- gaseous InF3(PMe3)⁻, doublet, anion of: trifluoro(trimethylphosphine)indium: ωB97X-D3(BJ) ∠(F–In–P)_max 80 °